Simulation summary

Ca3Bi3As2PS3 (space group Cm)
functional: r2SCAN
formation energy: -1.1 eV/atom

SnGe2SiS8 (space group P2)
functional: PBEsol
formation energy: -0.4 eV/atom